First-principles data

Formula, Space group, Case, Functional, Remark, γ_surf [J/m^2]
B2 RhGa, Pm-3m, "(110) surface, 10.6 Å film", r²SCAN, -, 1.3
Pd₈Rh, I4/mmm, "(110) facet, slab thickness = 5.8 Å", HSE06, doubtful: it includes the strain energy of another functional's geometry, 1.4